First-principles data

Calculations on the reaction O-H* + MoO2(acac)2 → O-MoO2(acac)* + Hacac (MoO2(acac)2 = bis(acetylacetonato)dioxomolybdenum) at a full inhibitor layer of bis(dimethylamino)dimethylsilane (bound by SiMe2(NMe2)2 + H* → SiC4H12N* + C2H7N; 1.8 per nm²), less one molecule per cell, on amorphous Al2O3 film surface with an areal OH density of 7.2/nm² (lateral cell area: 1.11 nm²) with optB88-vdW//r2SCAN+rVV10 (remark: not checked against measurements; one patch of a glass that a learned potential made; the slab has a lower form) yield a reaction energy with the products still adsorbed, referenced to the separated reactants of -1.90 eV and a net reaction energy with reactants and products at infinite separation of -0.94 eV.
Calculations on the reaction O-H* + ZrCp(NMe2)3 → O-Zr(C5H5)(NMe2)2* + HNMe2 (ZrCp(NMe2)3 = (cyclopentadienyl)tris(dimethylamido)zirconium) at a full inhibitor layer of butanethiol (bound by BuSH + OH* → C4H9S* + H2O; 3.3 per nm²), less one molecule per cell, on amorphous HfO2 film surface with an areal OH density of 6.7/nm² (cell footprint 1.19 nm², gas pressure set to 10 Pa) with transition-state theory on optB88-vdW//r2SCAN+rVV10 (remark: not checked against measurements; an unconfirmed saddle; one patch of a glass that a learned potential made; the separated products may be too high; with estimated vibrations) yield a log10 of the site-normalised net rate (s⁻¹) at 150 °C, parallel reactions not considered of 4.1, a log10 of the site-normalised net rate (s⁻¹) at 250 °C, parallel reactions not considered of 2.9 and a log10 of the site-normalised net rate (s⁻¹) at 350 °C, parallel reactions not considered of 1.7.
Calculations on the reaction Hf(NMe2)4 → Hf(NMe2)3* + NMe2* (Hf(NMe2)4 = tetrakis(dimethylamido)hafnium) at a full inhibitor layer of 1-hexene (bound by BuCHCH2 → C6H11* + ½ H2; 4.4 per nm²) on Ru(0001) (clean surface) (lateral cell area: 1.57 nm²) with rev-vdW-DF2//r2SCAN+rVV10 (remark: not checked against measurements; from a constrained structure, not a true saddle) yield an E_TS − E(separated reactants) of 4.17 eV, an activation energy E_a referenced to the adsorbed state of 4.75 eV and a ΔE‡ shift of the TS level by the inhibitor (inhibited − uninhibited, best site on each) of 6.73 eV.
Calculations on the reaction Hf(NMe2)4 → C8H23HfN4* + H* (by C-H scission; Hf(NMe2)4 = tetrakis(dimethylamido)hafnium) at a full inhibitor layer of pyridine (bound by pyridine → C5H4N* + ½ H2; 4.2 per nm²) on Pt(111) (clean surface) (cell footprint 1.67 nm², gas pressure set to 10 Pa) with transition-state theory on r2SCAN+rVV10 (remark: not checked against measurements; a product has no bond to the surface, and might desorb; assumes that the H is carried off; no saddle was found; the inhibitors move aside, over an unknown barrier; the products lie above the transition state; with estimated vibrations) yield a log10 of the site-normalised net rate (s⁻¹) at 150 °C, parallel reactions not considered of -13.7, a log10 of the site-normalised net rate (s⁻¹) at 250 °C, parallel reactions not considered of -12.0 and a log10 of the site-normalised net rate (s⁻¹) at 350 °C, parallel reactions not considered of -10.8.
Calculations on HfCl4 adsorbed on a full inhibitor layer of (tert-butyl)(dimethylamino)dimethylsilane (bound by SiMe2(tBu)(NMe2) → SiC8H20N* + ½ H2; 2.0 per nm²), less one molecule per cell, on W(110) (clean surface) (lateral cell area: 1.48 nm²) with r2SCAN+rVV10 (remark: not checked against measurements) yield a molecular ΔE_ads (negative for binding) of -3.41 eV.
With transition-state theory on HSE06-D3(BJ)//r2SCAN+rVV10, we obtain for tris(methylcyclopentadienyl)yttrium adsorbed on amorphous SiO2 film surface with an areal OH density of 4.1/nm² (cell footprint 1.45 nm², gas pressure set to 10 Pa) (remark: not checked against measurements; one patch of a glass that a learned potential made; the slab has a lower form) a log10 of the fractional coverage of physisorbed or chemisorbed intact molecules in equilibrium with the gas at 250 °C, not counting reactions of -2.8.
Calculations on the reaction Ru(chd)(CO)3 → Ru(chd)(CO)2* + CO (Ru(chd)(CO)3 = tricarbonyl(1,3-cyclohexadiene)ruthenium) on non-crystalline RuO2 skin on Ru(0001) carrying 3.8 OH groups per nm² (native oxide of ruthenium, modelled) (cell footprint 1.57 nm², gas pressure set to 10 Pa) with transition-state theory on rev-vdW-DF2//r2SCAN+rVV10 (remark: this method missed its lab check on sticking probabilities; a lower, reacted state exists; a structure isn't fully relaxed; its electronic state is in doubt; one patch of a glass that a learned potential made; other bonds change too; with estimated vibrations) yield an Arrhenius activation energy referenced to the adsorbed state at 250 °C of 0.86 eV, a log10 of the first-order rate constant for reaction of the adsorbed species, in s⁻¹, at 250 °C of 3.7, a decadic logarithm of the reverse reaction rate constant, k in s⁻¹, at 250 °C of 11.4 and a log10 of the reactive uptake coefficient at 250 °C of -7.6.
With transition-state theory on rev-vdW-DF2//r2SCAN+rVV10, we obtain for the reaction C8H18O3P* + H2 → OctPO3H2 + H* at a full inhibitor layer of octylphosphonic acid (bound by OctPO3H2 + NH2* → PC8H18O3* + NH3; 4.3 per nm²) on amorphous Si3N4 with 4.3 NH2 and 4.3 NH per nm² (1.16 nm² cell, gas at 10 Pa) (remark: r2SCAN+rVV10 missed its lab check on layers' densities and losses; its edge-sharing tetrahedra may be unusually reactive; one patch of a glass that a learned potential made; the slab has a lower form) a log10 of the site-normalised net rate (s⁻¹) at 150 °C, parallel reactions not considered of -27.1, a log10 of the site-normalised net rate (s⁻¹) at 250 °C, parallel reactions not considered of -21.2, a log10 of the site-normalised net rate (s⁻¹) at 350 °C, parallel reactions not considered of -17.3 and a log10 of the site-normalised net rate (s⁻¹) at 450 °C, parallel reactions not considered of -14.5.
With transition-state theory on r2SCAN+rVV10, we obtain for Mo(CO)6 adsorbed on a full inhibitor layer of butanethiol (bound by BuSH → C4H9S* + ½ H2; 5.6 per nm²), less one molecule per cell, on bare TiN(100) slab (lateral cell area: 1.78 nm²) (remark: not checked against measurements; the reference layer relaxed to a lower form; with estimated vibrations) a log10 of the first-order rate constant for molecular desorption in s⁻¹ at 150 °C of 12.9.
With optB88-vdW//r2SCAN+rVV10, we obtain for MoO2Cl2 adsorbed on a full inhibitor layer of (dimethylamino)trimethylsilane (bound by SiMe3(NMe2) → SiC3H9* + C2H6N*; 1.1 per nm²), less one molecule per cell, on Mo(110) surface covered by half a monolayer of oxygen on triply coordinated sites in a (2×1) pattern (lateral cell area: 1.82 nm²) (remark: not checked against measurements) a molecular ΔE_ads (negative for binding) of -2.35 eV.
Calculations on the reaction SiMe3(NMe2) → SiMe3* + NMe2* (SiMe3(NMe2) = (dimethylamino)trimethylsilane) on bare TaN(100) (cubic, distorted) (cell footprint 1.54 nm², gas pressure set to 10 Pa) with transition-state theory on rev-vdW-DF2//r2SCAN+rVV10 (remark: this method missed its lab check on sticking probabilities; a structure isn't fully relaxed; its electronic state is in doubt; the ideal slab's distortion is peculiar to this cell; the product can fall back, so it assumes a further step that takes 1 s; the saddle may be that of another motion) yield a log10 of the site-normalised net rate (s⁻¹) at 150 °C, parallel reactions not considered of -1.5, a log10 of the site-normalised net rate (s⁻¹) at 250 °C, parallel reactions not considered of -4.1, a log10 of the site-normalised net rate (s⁻¹) at 350 °C, parallel reactions not considered of -5.8 and a log10 of the site-normalised net rate (s⁻¹) at 450 °C, parallel reactions not considered of -7.0.
With transition-state theory on r2SCAN+rVV10, we obtain for the reaction Mo(CO)6 → Mo(CO)5* + CO on GaN(0001) fully covered by OH and H2O in a 3:1 ratio, one per top Ga site (cell footprint 1.05 nm², gas pressure set to 10 Pa) (remark: this method missed its lab check on sticking probabilities; the polar slab has an unscreened field; the slab has a lower form) a log10 of the site-normalised net rate (s⁻¹) at 150 °C, parallel reactions not considered of -11.8, a log10 of the site-normalised net rate (s⁻¹) at 250 °C, parallel reactions not considered of -9.6, a log10 of the site-normalised net rate (s⁻¹) at 350 °C, parallel reactions not considered of -8.0 and a log10 of the site-normalised net rate (s⁻¹) at 450 °C, parallel reactions not considered of -6.9.